pristine m-HfO2(-111), ordered monolayer of the carboxylic acid C13H10O2 (R-COOH → RCOO* + H*, R = biphenyl-4-yl, H* on a surface anion) | optB88-vdW on rev-vdW-DF2 geometries (remark: this kind of calculation missed its lab check) | more stable of the coverages 2.29 and 4.58 by energy per molecule 2.29 molecules/nm²
Cu(111) (clean surface), ordered monolayer of the thiol C12H26S (R-SH → RS* + ½ H2, R = dodecyl) | rev-vdW-DF2 (remark: this kind of calculation missed its lab check; without the metal adatoms that real thiolates bind) | surface coverage that minimizes the energy per molecule (out of 3.64, 4.55 and 5.21) 3.64 molecules/nm²
bare Mo(110), ordered monolayer of the phosphonic acid C10H6F17O3P (R-PO(OH)2 → RPO3* + H2, R = 1H,1H,2H,2H-perfluorodecyl) | BEEF-vdW on rev-vdW-DF2 geometries (remark: this kind of calculation missed its lab check) | surface coverage that minimizes the energy per molecule (out of 2.38, 2.86 and 3.58) 3.58 molecules/nm²
W(110) (clean surface), ordered monolayer of the sulfonic acid C8H18O3S (R-SO3H → RSO3* + ½ H2, R = octyl) | r2SCAN+rVV10 on rev-vdW-DF2 geometries (remark: this kind of calculation missed its lab check) | surface coverage that minimizes the energy per molecule (out of 3.54, 4.04 and 4.72) 4.72 molecules/nm²
Ru(0001) (clean surface), ordered monolayer of the phosphonic acid C12H11O3P (R-PO(OH)2 → RPO3H* + ½ H2, R = biphenyl-4-yl) | optB88-vdW on rev-vdW-DF2 geometries (remark: this kind of calculation missed its lab check) | surface coverage that minimizes the energy per molecule (out of 3.17, 3.97 and 4.54) 3.97 molecules/nm²
SiO2(101) (α-cristobalite, 4.9 single Si-OH/nm²), ordered monolayer of the silanetriol C12H25F3O3Si (O-H* + R-Si(OH)3 → O-Si(OH)2R* + H2O, R = 12,12,12-trifluorododecyl) | r2SCAN+rVV10 on rev-vdW-DF2 geometries (remark: this kind of calculation missed its lab check; the silanes aren't cross-linked) | more stable of the coverages 2.45 and 4.9 by energy per molecule 4.90 molecules/nm²
bare Cu2O(111) surface, ordered monolayer of the carboxylic acid C13H26O2 (R-COOH → RCOO* + H*, R = dodecyl, H* on a surface anion) | optB88-vdW on rev-vdW-DF2 geometries (remark: this kind of calculation missed its lab check; a non-stoichiometric surface may be more stable; at one density or more, not every molecule is bonded to the surface; at one density or more, protons moved, so the layer isn't quite the equation's product; at one density or more, includes a rearrangement of the surface) | more stable of the coverages 3.23 and 4.84 by energy per molecule 3.23 molecules/nm²
(111) face of Si with one Si–H bond per top-layer atom, ordered monolayer of the alkene C4H8 (Si-H* + R-CH=CH2 → Si-CH2CH2R*, R = ethyl) | rev-vdW-DF2 (remark: this kind of calculation missed its lab check) | surface coverage that minimizes the energy per molecule (out of 3.13, 3.91 and 5.21) 3.91 molecules/nm²
Ag(111) (clean surface), ordered monolayer of the phosphonic acid C12H27O3P (R-PO(OH)2 → RPO3H* + ½ H2, R = dodecyl) | rev-vdW-DF2 (remark: this kind of calculation missed its lab check) | surface coverage that minimizes the energy per molecule (out of 3.47, 3.97 and 4.63) 3.97 molecules/nm²
pristine m-WO3(001), ordered monolayer of the alcohol C8H18O (R-OH → RO* + H*, R = octyl, H* on a surface anion) | r2SCAN+rVV10 on rev-vdW-DF2 geometries (remark: this kind of calculation missed its lab check; at one density or more, protons moved, so the layer isn't quite the equation's product) | more stable of the coverages 1.84 and 3.69 by energy per molecule 3.69 molecules/nm²
bare Co(0001), ordered monolayer of the phosphonic acid C8H19O3P (R-PO(OH)2 → RPO3H* + ½ H2, R = octyl) | r2SCAN+rVV10 on rev-vdW-DF2 geometries (remark: this kind of calculation missed its lab check) | surface coverage that minimizes the energy per molecule (out of 3.17, 3.81 and 4.76) 4.76 molecules/nm²
Au(111) (clean surface), ordered monolayer of the thiol C6HF5S (R-SH → RS* + ½ H2, R = pentafluorophenyl) | BEEF-vdW on rev-vdW-DF2 geometries (remark: this kind of calculation missed its lab check; without the metal adatoms that real thiolates bind; without the herringbone reconstruction) | surface coverage that minimizes the energy per molecule (out of 2.75, 3.43 and 3.92) 3.43 molecules/nm²